Calculations on Fe₃O₉ScSr₂ (P-3m1, trigonal) (keeping the Sr₂LaFe₃O₉ lattice) with r²SCAN yield a mean distance to the closest neighbouring atom of 2.070 Å and an average distance from the Sc site to its 12 nearest neighbors of 2.666 Å.
With HSE06, we obtain for Y3Al3In2N8 (P2/m) (on the lattice of Y3Sc3In2N8) a mean distance to the closest neighbouring atom of 2.128 Å and an average distance from the Al site to its 6 nearest neighbors of 2.329 Å.
With r²SCAN, we obtain for antifluorite Mg2Ge (Fm-3m) (on the lattice of Mg2Si) a mean distance to the closest neighbouring atom of 2.740 Å and an average distance from the Ge site to its 8 nearest neighbors of 2.740 Å.
With HSE06, we obtain for Cd₄OS₃ (Pmn2₁, orthorhombic) (under uniaxial strain of +3% in the [100] direction, other dimensions fixed) a mean distance to the closest neighbouring atom of 2.362 Å, a shortest O–X distance (X in the first shell) of 2.240 Å and a longest O bond length in the first coordination shell of 2.251 Å.
With HSE06, we obtain for Cd₅Hg₃S₇Se (P3m1, trigonal) (keeping the Hg₃Zn₅S₇Se lattice) a mean distance to the closest neighbouring atom of 2.437 Å and an average distance from the Cd site to its 4 nearest neighbors of 2.448 Å.
Calculations on O₆Pb₂RuTa (P4/mmm, tetragonal) (ε_biax = +2% in the (110) plane, all other strains zero) with r²SCAN yield a mean distance to the closest neighbouring atom of 2.151 Å, a shortest Pb–X distance (X in the first shell) of 2.695 Å and a longest Pb bond length in the first coordination shell of 3.083 Å.
Calculations on Fe₃B (triiron boride) (Pnma, orthorhombic) (under uniaxial strain of +1.5% in the [001] direction, other dimensions fixed) with PBEsol yield a mean distance to the closest neighbouring atom of 2.051 Å, a shortest B–X distance (X in the first shell) of 2.036 Å and a longest B bond length in the first coordination shell of 2.515 Å.
With r²SCAN, we obtain for AlCo₄GeMn₂ (P4/mmm, tetragonal) (under uniaxial strain of +3% in the [001] direction, other dimensions fixed) a mean distance to the closest neighbouring atom of 2.477 Å, a shortest Ge–X distance (X in the first shell) of 2.472 Å and a longest Ge bond length in the first coordination shell of 2.472 Å.
Calculations on Al₂YZn₃ (Cmmm, orthorhombic) (keeping the YCu₃Al₂ lattice) with r²SCAN yield a mean distance to the closest neighbouring atom of 2.590 Å and an average first-shell bond length around the Zn site of 2.694 Å.
With PBEsol, we obtain for NaFeH3 (P63/mmc) (spins up-up-down-down) a mean distance to the closest neighbouring atom of 1.854 Å.
Calculations on ordered Y₂S₀.₅Te₂.₅ (C2/m, monoclinic) (keeping the Sc₄STe₅ lattice) with PBEsol yield a mean distance to the closest neighbouring atom of 2.812 Å and an average distance from the Y site to its 6 nearest neighbors of 2.872 Å.
Calculations on Cd₂Cu₃Ni₃ (Pmmm, orthorhombic) (keeping the Pt₃Ni₃Cd₂ lattice) with r²SCAN yield a mean distance to the closest neighbouring atom of 2.701 Å and an average distance from the Cu site to its 12 nearest neighbors of 2.744 Å.
Calculations on GaPt₂S₃ (Cm, monoclinic) (keeping the Ni₂GaS₃ lattice) with r²SCAN yield a mean distance to the closest neighbouring atom of 2.211 Å and an average distance from the Pt site to its 4 nearest neighbors of 2.290 Å.
Calculations on HfZrSnTe6 (P3m1) (+1.6% biaxial strain in the (11-20) plane, other dimensions held) with r2SCAN+rVV10 yield a mean distance to the closest neighbouring atom of 2.919 Å, a shortest Zr–X distance (X in the first shell) of 2.920 Å and a longest Zr bond length in the first coordination shell of 2.933 Å.
Calculations on Fe₂K₆O₅ (Cm, monoclinic) (under uniaxial strain of +1.6% in the [001] direction, other dimensions fixed) with HSE06 yield a mean distance to the closest neighbouring atom of 2.242 Å, a shortest O–X distance (X in the first shell) of 1.852 Å and a longest O bond length in the first coordination shell of 1.893 Å.
With r²SCAN, we obtain for CoMg₂Zn₃ (R-3m, rhombohedral) (under +3.6% shear between [11-20] and [1-100]) a mean distance to the closest neighbouring atom of 2.609 Å, a shortest Co–X distance (X in the first shell) of 2.487 Å and a longest Co bond length in the first coordination shell of 2.513 Å.
Calculations on WSe2 (P-6m2) (+5.4% shear strain between [11-20] and [1-100]) with r2SCAN+rVV10 yield a mean distance to the closest neighbouring atom of 2.514 Å, a shortest Se–X distance (X in the first shell) of 2.514 Å and a longest Se bond length in the first coordination shell of 2.556 Å.
With r²SCAN, we obtain for Pt₃Ti (Pmmn, orthorhombic) (keeping the TiNi₃ lattice) a mean distance to the closest neighbouring atom of 2.508 Å and an average distance from the Pt site to its 12 nearest neighbors of 2.534 Å.
With rVV10, we obtain for BiIn₅S₂Te₇ (Cm, monoclinic) (keeping the BiSb₅S₂Te₇ lattice) a mean distance to the closest neighbouring atom of 2.824 Å and an average first-shell bond length around the In site of 3.079 Å.
Calculations on MoSTe (R-3m, rhombohedral) (keeping the TiSTe lattice) with rev-vdW-DF2 yield a mean distance to the closest neighbouring atom of 2.560 Å and an average distance from the Mo site to its 3 nearest neighbors of 2.442 Å.
With r²SCAN, we obtain for AsKSn (P6₃mc, hexagonal) (ε_biax = +2% in the (10-10) plane, all other strains zero) a mean distance to the closest neighbouring atom of 2.939 Å, a shortest Sn–X distance (X in the first shell) of 2.736 Å and a longest Sn bond length in the first coordination shell of 2.756 Å.
With PBEsol, we obtain for ordered Mg₀.₈Zn₀.₂S (R3m, rhombohedral) (keeping the Mg₄ZnSe₅ lattice) a mean distance to the closest neighbouring atom of 2.521 Å and an average distance from the S site to its 4 nearest neighbors of 2.545 Å.
Calculations on Ru3Pt (Imm2) (on the lattice of Ru3Ni) with r²SCAN yield a mean distance to the closest neighbouring atom of 2.579 Å and an average distance from the Pt site to its 12 nearest neighbors of 2.633 Å.
With HSE06, we obtain for AlO₃Si (P-31m, trigonal) (ε_biax = +1.5% in the (0001) plane, all other strains zero) a mean distance to the closest neighbouring atom of 1.719 Å, a shortest O–X distance (X in the first shell) of 1.671 Å and a longest O bond length in the first coordination shell of 1.671 Å.
Calculations on Al₃Se₂Te₂ (C2/m, monoclinic) (keeping the Sc₃Te₂Se₂ lattice) with r²SCAN yield a mean distance to the closest neighbouring atom of 2.623 Å and an average distance from the Al site to its 6 nearest neighbors of 2.790 Å.
With r²SCAN, we obtain for Pd₂Si (I4/mmm, tetragonal) (under +3.38% shear between [100] and [001]) a mean distance to the closest neighbouring atom of 2.478 Å and a shortest Pd–X distance (X in the first shell) of 2.478 Å.
Calculations on Ag7Ge (Fm-3m) (+1% biaxial strain in the (001) plane, other dimensions held) with r²SCAN yield a mean distance to the closest neighbouring atom of 2.918 Å, a shortest Ge–X distance (X in the first shell) of 2.918 Å and a longest Ge bond length in the first coordination shell of 2.933 Å.
With r²SCAN, we obtain for Ba₃Fe₂GeO₉ (P-3m1, trigonal) (keeping the Ba₃Fe₂SnO₉ lattice) a mean distance to the closest neighbouring atom of 2.155 Å and an average distance from the Ge site to its 6 nearest neighbors of 1.971 Å.
Calculations on Sc₆Se₄Te (C2/m, monoclinic) (keeping the Sc₆TeS₄ lattice) with r²SCAN yield a mean distance to the closest neighbouring atom of 2.619 Å and an average distance from the Se site to its 6 nearest neighbors of 2.631 Å.
With PBEsol, we obtain for Ga₃InP₃Sb (P3m1, trigonal) (keeping the InGa₃As₃Sb lattice) a mean distance to the closest neighbouring atom of 2.489 Å and an average distance from the P site to its 4 nearest neighbors of 2.520 Å.
Calculations on InSb (P-6m2) (on the lattice of InBi) with r²SCAN (remark: doubtful: the k-mesh, or the interpolation on it, may be too coarse) yield a mean distance to the closest neighbouring atom of 3.401 Å.
Calculations on NbSnTi₂ (P4₂/mmc, tetragonal) (keeping the Ti₂VSn lattice) with r²SCAN yield a mean distance to the closest neighbouring atom of 2.657 Å and an average distance from the Nb site to its 14 nearest neighbors of 3.003 Å.